First-principles data

compound	symmetry	functional	real part of the dielectric function at 633 nm	dielectric loss factor ε″ at 633 nm wavelength
CaTa2Ru3	P4/mmm	r²SCAN	11	23
Sc2PdO	C2/m	r²SCAN	-1.9	9.8
YRuCu	Cmcm	r²SCAN	-4.4	20
MgRhCu2	F-43m	r²SCAN	-7.7	16
Li2CdPb	Fm-3m	r²SCAN	-30	29
Rh2NbSi	P4/mmm	r²SCAN	1.1	23
Y4Ga5Ge2	P2/m	r²SCAN	1.2	17
Ca2Rh3IrSn4	P-4m2	r²SCAN	-7.2	12
Ca3Ni2Ga4	C2/m	r²SCAN	-8.2	19
La4BiPS2	P2/m	r2SCAN+rVV10	6.5	4.3
YScPd2	P4/mmm	r²SCAN	-5.6	7.1
Ge3As2Te6	R3m	r2SCAN+rVV10	-16	48
TiTa2Ir	Ama2	r²SCAN	-0.12	40
Tl2PbS2	P-3m1	r2SCAN+rVV10	19	7.7
PdGeTe	Pca21	r²SCAN	6.1	32
La2Cu4Al3Sn	P-4m2	r²SCAN	-1.3	16